1. diamond cubic Si (Fd-3m, cubic), germanium–nitrogen complex (Ge_Si–N_Si), charge -1, C3v symmetry, local vibrational mode: the only one, 2-fold degenerate: RPBE at r2SCAN's lattice harmonic wavenumber for a supercell of 64 lattice sites with single-k-point sampling 667 cm-1
2. amorphous SiO2 slab bearing 4.1 OH per square nanometer of surface, band of the antisymmetric C-H stretch of CH3 bonded to N (the highest in wavenumber of 3 such; one mode per cell) at the reacting site after the step O-H* + O-Hf(C5H5)(NMe2)2* → (O)2Hf(C5H5)(NMe2)* + HNMe2 (earlier: HfCp(NMe2)3 binds at O-H and loses NMe2 as HNMe2), in-plane cell area of 1.5 nm²: DFT (PBEsol) (remark: such values missed their lab check in r2SCAN+rVV10; one small patch, and a learned potential made the glass; the product may have lower forms) vibrational frequency in the harmonic approximation 3034 cm-1
3. β-Si3N4 (P6_3/m, hexagonal), carbon–oxygen complex (C_Si–O_N), charge -2, C1 symmetry, local vibrational mode: the highest of 2 found about its light atoms, an asymmetric Si-O-Si stretch: RPBE at r2SCAN's lattice (remark: may lie within the host's longitudinal optical band) vibrational frequency in the harmonic approximation 1143 cm-1
4. hydroxylated m-HfO2(-111) with 2.3 terminal and 2.3 bridging OH groups per nm², band of the skeletal bend at C bonded to C and three F (mixed with the skeletal bend at C bonded to C and two O; the highest in wavenumber of 4 such; one mode per cell) at the reacting site after the step OH* + CF3COOH → O2CCF3* + H2O, in-plane cell area of 1.3 nm²: rev-vdW-DF2 (remark: such values missed their lab check in r2SCAN+rVV10; the product may have lower forms) vibrational frequency in the harmonic approximation 695 cm-1
5. OH-terminated α-Al2O3(0001) with 5.1 terminal OH nm⁻² and 5.1 bridging OH nm⁻², band of the antisymmetric Al-O stretch of OH bonded to three Al (mixed with the skeletal bend at OH bonded to three Al; bend of OH bonded to Al; 7 modes per cell), in-plane cell area of 1.4 nm²: DFT (PBEsol) (remark: such values missed their lab check in r2SCAN+rVV10) ω_harm (intensity-weighted mean) 614 cm-1